{"formula": "Mo₄As₃", "sg": "#12", "case": "compare: mixture", "xc": "BEEF-vdW", "formation energy calculated with the BEEF-vdW functional [eV/atom]": -0.083, "BEEF-vdW ensemble standard deviation of the formation energy [eV/atom]": 0.126, "spread of ΔE = E − E(competing-phase mixture) [meV/atom]": 42, "fraction of the ensemble in which it is lower in energy than the mixture of competing phases [%]": 0.00}